Relaxed structures from a DFT study of Si on As's site at the As core of the 90° Shockley partial in AlAs (F-43m)

They can include metastable forms and reference structures, such as a clean host or a free molecule. Learned potentials proposed many of the starting structures, and made any amorphous part.

The defect in the dipole's cell (Al288As287Si, charge -3), relaxed in r2SCAN:
576
Lattice="19.6482 -19.728 0.0167 22.0094 19.728 -0.0284 0 0 16.0645" pbc="T T T"
Al 22.723 -16.022 0.015
As 22.629 -13.559 0.012
Al 17.999 -12.737 0.012
As 10.989 -10.265 0.018
As 17.979 -10.271 0.011
As 24.899 -10.245 0.007
Al 20.303 -9.448 0.013
As 20.347 -6.986 0.016
As 27.236 -6.991 0.012
Al 22.671 -6.152 0.016
Al 29.549 -6.191 0.026
Al 8.61 -6.125 0.018
Al 15.72 -6.149 0.007
As 8.517 -3.667 0.02
As 15.855 -3.692 0.005
As 22.806 -3.692 0.02
As 29.611 -3.737 0.018
Al 3.809 -2.861 0.009
Al 18.22 -2.871 0.017
Al 25.141 -2.856 0.018
As 18.589 -0.428 0.013
Al 1.091 0.416 0.017
Al 7.93 0.406 0.043
Al 20.918 0.417 0.017
As 35.469 2.825 -0.011
As 21.2 2.872 0.011
As 14.401 3.014 -0.009
Al 23.538 3.703 0.013
Al 16.687 3.755 0.009
As 30.645 6.132 0.016
As 16.754 6.195 0.011
As 23.639 6.168 0.008
Al 19.051 7.003 0.006
Al 25.974 6.979 0.013
Al 32.986 6.966 -0.006
As 12.15 9.428 0
As 26.001 9.449 0.002
As 19.066 9.454 0.005
Al 14.464 10.195 0.013
Al 21.366 10.285 -0.003
Al 28.328 10.277 0.008
As 14.446 12.623 0.031
As 21.321 12.744 -0.011
As 28.298 12.746 -0.008
Al 16.721 13.483 -0.02
Al 23.627 13.57 -0.013
As 23.51 16.029 -0.025
Al 31.945 -3.019 0.143
As 3.434 -0.413 0.074
Al 30.64 3.643 0.053
Al 13.971 0.616 0.261
As 32.512 -0.615 0.546
Al 11.647 0.609 1.368
As 34.793 -0.63 1.688
As 12.258 -3.576 1.863
As 10.965 2.935 1.927
As 16.964 -16.852 2.013
Al 19.271 -16.021 2.02
As 19.169 -13.559 2.019
As 26.063 -13.518 1.997
Al 14.467 -12.773 2.018
Al 21.48 -12.733 2.019
As 14.475 -10.283 2.014
As 21.456 -10.273 2.018
As 28.334 -10.266 2.006
Al 16.81 -9.451 2.021
Al 30.645 -9.496 2.021
Al 9.828 -9.406 2.033
Al 23.765 -9.433 2.02
As 30.633 -7.066 2.034
As 16.86 -6.979 2.027
As 23.806 -6.979 2.021
As 9.841 -6.908 2.023
Al 19.202 -6.159 2.026
Al 26.12 -6.152 2.021
Al 12.191 -6.062 1.956
As 5.029 -3.667 2.025
As 19.344 -3.697 2.034
As 26.236 -3.698 2.026
Al 35.142 -3.055 1.98
Al 21.693 -2.857 2.029
Al 28.563 -2.891 2.044
Al 14.703 -2.818 1.993
As 22.052 -0.409 2.022
As 28.862 -0.438 2.009
Al 17.544 0.405 2.044
Al 24.432 0.413 2.001
Al 39.297 0.416 1.99
As 4.223 2.874 2.002
As 17.768 2.866 2.016
As 24.704 2.873 2.012
Al 34.166 3.561 1.999
Al 20.074 3.702 2.02
Al 27.084 3.653 2.023
Al 6.485 3.762 1.968
Al 13.232 3.797 1.978
As 27.146 6.137 2.014
As 34.145 6.075 1.992
As 13.294 6.231 2.011
As 20.179 6.163 2.014
Al 8.712 7.024 1.965
Al 15.605 6.986 2.02
Al 22.492 6.996 2.015
Al 29.491 6.953 2.042
As 15.612 9.425 2.031
As 29.514 9.448 2.016
As 22.522 9.461 2.007
Al 17.905 10.258 2.013
Al 24.84 10.289 2.007
As 17.863 12.708 2.008
As 24.809 12.755 1.998
Al 20.149 13.553 1.997
Al 27.129 13.595 2.002
As 20.031 16.009 1.983
Al 22.314 16.851 1.981
As 21.982 19.306 1.989
Al 32.949 -6.345 2.068
As 32.917 -3.948 2.146
Al 7.354 -2.789 2.061
As 15.267 -0.423 2.071
Al 4.639 0.427 2.057
As 31.747 2.797 2.083
As 7.022 -0.339 2.183
Al 31.162 0.376 2.299
As 11.791 -0.388 3.682
Al 11.2 -2.76 3.932
As 38.069 -0.419 3.926
Al 35.578 0.328 3.885
As 20.439 -16.849 4.024
Al 22.738 -16.017 4.029
As 15.66 -13.592 4.021
As 22.633 -13.558 4.025
Al 17.985 -12.754 4.024
Al 24.931 -12.722 4.021
As 10.99 -10.285 4.032
As 17.977 -10.286 4.024
As 24.9 -10.268 4.024
Al 20.301 -9.455 4.025
Al 13.311 -9.41 4.014
Al 27.204 -9.448 4.019
As 20.354 -6.993 4.027
As 27.22 -7.005 4.03
As 13.336 -6.915 3.996
Al 22.676 -6.15 4.029
Al 29.529 -6.209 4.042
Al 15.697 -6.127 4.031
Al 8.682 -6.008 4.033
As 36.267 -3.763 4.036
As 15.802 -3.659 4.043
As 22.818 -3.694 4.03
As 8.712 -3.49 4.039
Al 3.787 -2.87 4.023
Al 18.189 -2.856 4.033
Al 25.153 -2.855 4.045
As 3.441 -0.418 4.019
As 25.505 -0.412 4.035
Al 1.115 0.421 4.002
Al 14.088 0.391 4.045
Al 20.917 0.417 4.04
As 35.406 2.806 3.99
As 14.322 2.863 3.971
As 21.212 2.873 4.022
As 7.561 3.018 4.001
Al 16.623 3.683 4.014
Al 23.55 3.702 4.02
Al 37.743 3.658 3.983
Al 9.862 3.792 3.955
As 16.723 6.141 4.024
As 9.856 6.236 3.965
As 23.652 6.172 4.016
Al 32.985 6.941 4.012
Al 12.154 7.026 4.013
Al 19.027 6.971 4.02
Al 25.986 6.992 4.016
As 19.053 9.428 4.016
As 12.148 9.459 4.02
As 26.023 9.472 4.01
Al 14.464 10.217 4.045
Al 21.354 10.27 4.014
Al 28.354 10.318 4.016
As 21.312 12.729 4.004
As 28.359 12.809 4.004
Al 16.708 13.516 4.021
Al 23.616 13.56 4.002
As 23.495 16.018 3.99
Al 18.859 16.87 3.977
As 29.567 -3.779 4.067
Al 31.85 -2.952 4.126
As 32.298 -0.612 4.114
As 18.572 -0.414 4.09
Al 27.896 0.352 4.141
As 28.221 2.829 4.056
Al 30.623 3.589 4.121
As 30.648 6.093 4.065
As 14.441 12.645 4.073
Al 8.045 0.619 4.274
Al 10.365 0.607 5.386
Al 39.272 0.404 5.928
As 10.977 2.94 5.941
As 16.942 -16.861 6.02
Al 19.258 -16.032 6.028
As 19.161 -13.567 6.032
As 26.063 -13.516 6.042
Al 14.487 -12.75 6.027
Al 21.475 -12.739 6.033
As 14.483 -10.269 6.018
As 21.451 -10.277 6.034
As 28.341 -10.263 6.024
Al 16.817 -9.45 6.028
Al 30.65 -9.473 6.043
Al 9.827 -9.41 6.037
Al 23.76 -9.436 6.029
As 16.866 -6.985 6.025
As 23.8 -6.982 6.037
As 9.839 -6.912 6.036
Al 19.204 -6.164 6.031
Al 26.116 -6.153 6.04
Al 12.187 -6.065 6.023
As 5.007 -3.699 6.021
As 19.341 -3.707 6.028
As 12.247 -3.575 6.026
Al 21.685 -2.867 6.031
Al 35.122 -2.909 6.042
Al 7.319 -2.807 6.029
As 34.866 -0.46 6.046
As 22.027 -0.42 6.034
Al 24.359 0.421 6.022
As 4.215 2.88 6.026
As 17.745 2.86 6.027
As 24.683 2.88 6.033
Al 34.223 3.624 6.036
Al 13.266 3.729 5.987
Al 20.064 3.688 6.025
Al 27.05 3.691 6.042
Al 6.486 3.763 6.034
As 34.177 6.117 6.02
As 13.289 6.18 6.005
As 20.174 6.152 6.026
As 27.131 6.166 6.032
Al 8.716 7.022 5.984
Al 15.595 6.971 6.032
Al 22.49 6.984 6.023
Al 29.478 6.971 6.05
As 15.61 9.414 6.047
As 22.519 9.449 6.019
As 29.509 9.46 6.027
Al 17.906 10.243 6.024
Al 24.837 10.274 6.017
As 17.871 12.691 6.016
As 24.8 12.738 6.008
Al 20.15 13.559 6.009
Al 27.118 13.572 6.006
As 20.031 16.018 5.987
Al 22.316 16.859 5.995
As 21.997 19.318 5.976
As 30.643 -7.041 6.053
Al 32.943 -6.258 6.093
As 32.903 -3.833 6.148
As 26.235 -3.707 6.054
Al 14.662 -2.797 6.069
Al 28.539 -2.807 6.065
As 29.116 -0.452 6.084
As 6.749 -0.407 6.104
Al 4.476 0.417 6.062
Al 17.374 0.413 6.082
As 31.895 2.755 6.133
As 14.986 -0.35 6.193
Al 32.431 0.302 6.311
As 10.221 -0.403 7.684
Al 10.836 -2.784 7.939
Al 27.796 0.361 7.92
As 20.427 -16.853 8.038
Al 22.724 -16.022 8.044
As 15.675 -13.558 8.04
As 22.63 -13.559 8.042
Al 17.998 -12.736 8.042
Al 24.919 -12.693 8.036
As 10.983 -10.277 8.049
As 17.976 -10.271 8.042
As 24.897 -10.246 8.039
Al 13.316 -9.438 8.03
Al 20.3 -9.45 8.042
Al 27.209 -9.441 8.032
As 13.364 -6.96 8.009
As 20.34 -6.989 8.045
As 27.23 -6.996 8.046
Al 15.715 -6.153 8.035
Al 22.663 -6.156 8.043
Al 8.61 -6.125 8.047
As 36.282 -3.8 8.017
As 8.517 -3.667 8.05
As 15.849 -3.696 8.034
As 22.784 -3.7 8.047
Al 3.812 -2.861 8.038
Al 18.213 -2.875 8.041
Al 25.11 -2.857 8.037
As 18.576 -0.432 8.035
As 25.425 -0.411 8.039
As 38.301 -0.436 8.005
Al 1.101 0.416 8.04
Al 20.899 0.417 8.028
Al 35.997 0.401 7.958
As 28.196 2.832 8.042
As 35.469 2.836 8.042
As 7.626 2.882 8.013
As 21.197 2.87 8.038
As 14.402 3.013 8.021
Al 23.534 3.702 8.039
Al 37.78 3.703 8.014
Al 9.881 3.773 7.956
Al 16.689 3.752 8.037
As 9.853 6.215 7.987
As 16.756 6.193 8.04
As 23.638 6.168 8.037
Al 32.972 6.949 8.024
Al 12.16 6.992 8.013
Al 19.053 6.999 8.035
Al 25.972 6.983 8.042
As 12.153 9.429 8.02
As 19.068 9.451 8.034
As 26 9.452 8.032
Al 21.368 10.282 8.027
Al 28.328 10.276 8.037
As 21.323 12.741 8.016
As 28.299 12.745 8.022
Al 16.717 13.49 8.023
Al 23.629 13.568 8.016
As 23.514 16.027 8.001
Al 18.881 16.828 8.01
Al 29.54 -6.196 8.062
As 29.59 -3.754 8.07
As 3.441 -0.413 8.102
Al 7.93 0.406 8.071
Al 30.602 3.584 8.093
As 30.638 6.091 8.051
Al 14.457 10.225 8.051
As 14.429 12.663 8.083
Al 31.904 -3.021 8.229
Al 13.974 0.614 8.29
As 32.381 -0.606 8.698
Al 11.649 0.608 9.398
As 34.706 -0.615 9.769
As 12.257 -3.577 9.894
As 16.977 -16.843 10.04
Al 19.283 -16.016 10.049
As 19.172 -13.556 10.048
As 26.063 -13.523 10.027
Al 14.466 -12.768 10.048
Al 21.481 -12.734 10.049
As 14.472 -10.28 10.046
As 21.451 -10.276 10.048
As 28.336 -10.275 10.035
Al 30.653 -9.515 10.045
Al 12.19 -6.063 9.986
As 26.191 -3.717 10.048
Al 35.123 -3.038 10.025
Al 14.702 -2.819 10.025
As 28.774 -0.46 9.989
Al 24.31 0.431 10.034
Al 39.354 0.431 10.01
As 4.223 2.872 10.032
As 10.965 2.934 9.958
As 17.768 2.862 10.046
Al 34.164 3.578 10.035
Al 6.485 3.759 9.998
Al 13.233 3.796 10.008
As 34.141 6.085 10.028
As 13.294 6.231 10.04
As 20.18 6.159 10.045
Al 8.712 7.018 9.994
Al 15.605 6.984 10.047
Al 22.492 6.995 10.045
As 29.513 9.444 10.045
As 22.523 9.459 10.038
Al 17.909 10.25 10.043
Al 24.84 10.289 10.038
As 17.872 12.699 10.037
As 24.811 12.755 10.028
Al 20.157 13.545 10.028
Al 27.131 13.595 10.032
As 20.049 16.001 10.013
Al 22.329 16.847 10.013
As 22.02 19.303 10.023
Al 16.808 -9.451 10.051
Al 9.825 -9.405 10.06
Al 23.759 -9.441 10.05
As 30.642 -7.092 10.052
As 16.854 -6.981 10.058
As 23.79 -6.989 10.051
As 9.84 -6.907 10.053
Al 32.934 -6.3 10.134
Al 19.194 -6.163 10.055
Al 26.103 -6.17 10.05
As 5.032 -3.667 10.055
As 19.324 -3.701 10.064
Al 21.667 -2.863 10.055
Al 28.507 -2.912 10.07
Al 7.357 -2.789 10.091
As 15.267 -0.424 10.103
As 21.969 -0.411 10.06
Al 4.645 0.426 10.087
Al 17.544 0.402 10.075
As 31.751 2.773 10.134
As 24.68 2.881 10.052
Al 20.074 3.698 10.051
Al 27.06 3.674 10.055
As 27.135 6.152 10.052
Al 29.487 6.948 10.066
As 15.614 9.424 10.054
As 7.026 -0.34 10.213
As 32.879 -3.884 10.263
Al 31.046 0.376 10.518
As 11.793 -0.388 11.714
As 38.131 -0.422 11.937
Al 35.73 0.401 11.863
Al 27.187 -9.488 12.048
Al 13.312 -9.404 12.046
As 13.336 -6.911 12.028
As 36.284 -3.773 12.048
Al 11.201 -2.76 11.964
As 25.387 -0.418 12.046
Al 1.137 0.424 12.036
Al 27.72 0.377 11.999
As 14.321 2.863 12.004
As 35.444 2.854 12.016
As 7.56 3.016 12.034
Al 16.624 3.678 12.045
Al 37.778 3.691 12.009
Al 9.862 3.788 11.987
As 9.855 6.231 11.998
Al 12.155 7.018 12.045
Al 32.982 6.956 12.042
As 19.057 9.422 12.047
As 26.021 9.478 12.046
Al 21.357 10.265 12.046
Al 28.354 10.321 12.044
As 21.319 12.724 12.036
As 28.359 12.811 12.035
Al 16.719 13.503 12.047
Al 23.622 13.557 12.035
As 23.505 16.015 12.023
Al 18.876 16.852 12.002
As 20.441 -16.851 12.056
Al 22.739 -16.023 12.061
As 15.673 -13.568 12.051
As 22.627 -13.566 12.057
Al 17.997 -12.744 12.054
Al 24.925 -12.739 12.052
As 10.988 -10.273 12.063
As 17.978 -10.279 12.055
As 24.883 -10.29 12.055
Al 20.301 -9.455 12.056
As 27.182 -7.057 12.057
As 20.344 -6.995 12.058
Al 29.498 -6.326 12.059
Al 22.663 -6.158 12.058
Al 15.696 -6.125 12.065
Al 8.683 -6.007 12.065
As 29.487 -3.925 12.051
As 15.799 -3.658 12.078
As 22.785 -3.703 12.06
As 8.713 -3.489 12.072
Al 3.796 -2.872 12.056
Al 18.184 -2.857 12.071
Al 25.11 -2.871 12.057
As 3.456 -0.419 12.053
As 18.555 -0.414 12.135
Al 14.09 0.39 12.079
Al 20.893 0.42 12.096
As 28.214 2.828 12.077
As 21.203 2.874 12.062
Al 23.537 3.71 12.058
As 16.724 6.135 12.051
As 30.643 6.103 12.096
As 23.647 6.178 12.054
Al 19.028 6.966 12.052
Al 25.98 7.002 12.053
As 12.149 9.45 12.053
Al 14.467 10.203 12.069
As 14.452 12.629 12.096
Al 30.637 3.602 12.152
Al 31.69 -2.97 12.252
Al 8.044 0.617 12.308
Si 31.156 -0.619 12.781
Al 10.364 0.605 13.42
As 28.941 -0.598 13.866
As 34.857 -0.482 13.904
Al 28.482 -2.997 14.041
Al 35.118 -2.944 14.037
Al 39.298 0.415 13.962
As 10.976 2.939 13.975
Al 13.264 3.728 14.021
As 13.287 6.179 14.041
As 34.198 6.164 14.046
Al 8.714 7.013 14.019
As 17.879 12.683 14.043
As 24.801 12.74 14.044
Al 20.157 13.553 14.038
Al 27.12 13.572 14.04
As 20.042 16.015 14.015
Al 22.326 16.857 14.025
As 22.011 19.317 14.003
As 16.952 -16.855 14.05
Al 19.268 -16.029 14.062
As 19.162 -13.566 14.066
As 26.06 -13.521 14.076
Al 14.508 -12.725 14.06
Al 21.474 -12.743 14.067
As 21.444 -10.283 14.067
As 28.338 -10.274 14.058
As 14.492 -10.25 14.051
Al 23.752 -9.451 14.062
Al 30.649 -9.494 14.081
Al 9.827 -9.403 14.071
Al 16.825 -9.44 14.063
As 30.642 -7.064 14.087
As 16.87 -6.977 14.06
As 23.779 -6.999 14.068
As 9.84 -6.907 14.07
Al 32.951 -6.302 14.115
Al 19.208 -6.16 14.067
Al 26.093 -6.197 14.068
Al 12.188 -6.062 14.057
As 32.912 -3.883 14.15
As 26.168 -3.752 14.071
As 5.009 -3.7 14.057
As 19.343 -3.704 14.067
As 12.248 -3.573 14.06
Al 21.687 -2.865 14.074
Al 7.321 -2.807 14.064
Al 14.663 -2.796 14.106
As 6.75 -0.408 14.141
As 22.031 -0.418 14.084
Al 4.477 0.416 14.102
Al 17.372 0.415 14.129
Al 24.359 0.431 14.075
As 4.213 2.878 14.061
As 17.742 2.861 14.064
As 24.681 2.886 14.068
Al 20.061 3.69 14.065
Al 27.047 3.692 14.06
Al 34.266 3.689 14.064
Al 6.485 3.759 14.068
As 20.172 6.154 14.063
As 27.132 6.166 14.064
Al 15.596 6.96 14.06
Al 22.487 6.987 14.061
Al 29.475 6.986 14.077
As 15.615 9.399 14.07
As 22.518 9.451 14.056
As 29.507 9.47 14.058
Al 17.909 10.236 14.053
Al 24.837 10.276 14.054
As 14.984 -0.349 14.231
As 31.951 2.842 14.169
Al 32.593 0.414 14.371
As 10.22 -0.403 15.719
Al 35.967 0.382 15.877
As 13.368 -6.953 16.044
As 36.286 -3.803 16.023
Al 10.836 -2.784 15.974
As 25.559 -0.412 16.027
As 38.281 -0.436 16.003
Al 27.963 0.388 15.976
As 7.625 2.882 16.048
As 28.246 2.85 16.043
Al 37.782 3.696 16.046
Al 9.88 3.772 15.99
As 9.85 6.214 16.023
Al 18.882 16.828 16.027
As 20.425 -16.853 16.075
As 15.677 -13.561 16.072
Al 24.919 -12.693 16.069
Al 13.323 -9.43 16.065
Al 27.211 -9.439 16.065
Al 12.157 6.991 16.051
